Computed values

- amorphous InGaZnO₄ quenched at 270 K/ps, In atom (bonded to 5 O at 2.14 to 2.20 Å), sample 2, generated by quenching, no defect introduced: HSE06 on r2SCAN geometries (remark: such values missed their lab check, which had only other elements; a learned potential made the glass) quadrupole coupling constant C_Q of ¹¹⁵In 314 MHz